We ran r²SCAN on double perovskite Cs2CuBiBr6 and found that its calculated energy gap is 0.9 eV.